{"compound": "amorphous InGaZnO4 (a-InGaZnO4)", "system": "In atom (bonded to 5 O; 3.86 Å from the defect) at an O vacancy (charge 0; the missing O was bonded to 1 In, 1 Ga and 1 Zn; nearest metals In at 1.6 Å, Ga at 1.7 Å, Zn at 2.2 Å, Zn at 3.0 Å and Ga at 3.6 Å)", "method": "r²SCAN", "remark": "not checked against measurements; a learned potential made the glass; with the core hole its sign may differ", "initial-state In 1s binding-energy shift (relative to its element's mean in the defect-free film) [eV]": -0.05, "initial-state In 1s binding-energy shift (relative to the same atom without the defect) [eV]": -0.01}
{"compound": "amorphous oxide with a metal composition of In:Ga:Zn = 10:1:1", "system": "In atom (bonded to 6 O; 3.64 Å from the defect) at interstitial H (charge +1; as a hydroxyl; nearest metals Ga at 2.4 Å, In at 2.6 Å, In at 2.9 Å, In at 3.1 Å and In at 3.3 Å)", "method": "r²SCAN", "remark": "not checked against measurements; a learned potential made the glass; includes a lasting rearrangement of the glass; without the cell's charged background, about 0.2 eV higher per unit of positive charge; with the core hole its sign may differ", "initial-state In 1s binding-energy shift (relative to its element's mean in the defect-free film) [eV]": -0.04, "initial-state In 1s binding-energy shift (relative to the same atom without the defect) [eV]": 0.10}